formula  symmetry  theory  result
potassium tantalum chloride (KTa2Cl11)  P-1  r2SCAN+rVV10  ΔE_hull 2 meV atom⁻¹; energy of cohesion 4.06 eV atom⁻¹; density 3.53 g/cm³; formation energy with SOC -1.770 eV atom⁻¹
AuBrF2  Pnna  r2SCAN+rVV10  ΔE_hull 0.0 meV atom⁻¹; energy of cohesion 2.63 eV atom⁻¹; density 7.02 g/cm³; formation energy with SOC -0.883 eV atom⁻¹
molybdenum selenide (Mo15Se19)  R-3c  r2SCAN  volume-normalized absorption cross section of a small nanosphere in water (400–700 nm) 9.1 μm²/μm³; volume-normalized absorption cross section of a small nanosphere in water (700–1350 nm) 5.1 μm²/μm³
Cs4 F2 H3 K1  Immm  r2SCAN+rVV10  energy separation between the two highest valence bands 0.14 eV
Cu1 O1 S1 Sc1  P222_1  HSE06  calculated bandgap energy 2.55 eV
francium calcium hydride (Fr2CaH4)  I4/mmm  r2SCAN  me* (∥ ab) 0.41 mₑ; electron mass parallel to the c-axis 6.8 mₑ
La-Mg-Rh compound LaMg9Rh3  C2/m  r2SCAN  La 5d orbital occupancy per atom 2.9; normalized first moment of the occupied La 5d projected density of states about EF -1.65 eV; La 4f orbital occupancy per atom 0.1; normalized first moment of the occupied La 4f projected density of states about EF -1.42 eV; Rh 4d orbital occupancy per atom 8.9; normalized first moment of the occupied Rh 4d projected density of states about EF -1.99 eV
Mg3CrTa3N8  R-3m  r2SCAN shifted to the HSE06 gap  ordinary-ray index of refraction at a wavelength of 589 nm 3.50; c-axis refractive index at 589 nm 2.78